InAgS2 [R-3m, rhombohedral] by r2SCAN -> volumetric mass density 5.97 g/cc, energy relative to the most stable decomposition products 44 meV per atom, E_coh per atom 3.33 eV atom⁻¹ [experiment: InAgS2 (chalcopyrite, I-42d): density 4.97 g/cm³]
Co6MgY4Ge6 [Im-3m, cubic] by r2SCAN -> formation enthalpy -0.52 eV atom⁻¹
Rb2MoO3F2 [Pm] by r2SCAN -> volumetric mass density 3.70 g/cc, energy relative to the most stable decomposition products 3 meV per atom, E_coh per atom 4.76 eV atom⁻¹
Pb2OF2 [P42/nmc, tetragonal] by r²SCAN+rVV10 -> volumetric mass density 8.35 g/cc, energy relative to the most stable decomposition products -1 meV per atom, E_coh per atom 4.23 eV atom⁻¹ [experiment: density 8.16 g/cm³ (single crystal, measured density)]
CdK2SiTe4 [C2, monoclinic] by r²SCAN+rVV10 -> volumetric mass density 4.22 g/cc, energy relative to the most stable decomposition products 47 meV per atom, E_coh per atom 2.95 eV atom⁻¹
CuSrPH [P4/nmm, tetragonal] by r2SCAN -> magnetization M 0.00 μ_B/atom
InAu5Ac [I-4m2, tetragonal] by linear response in PBEsol -> EPC constant λ 0.50
Pb2LuSbO6 [R3] by r2SCAN -> formation enthalpy -2.06 eV atom⁻¹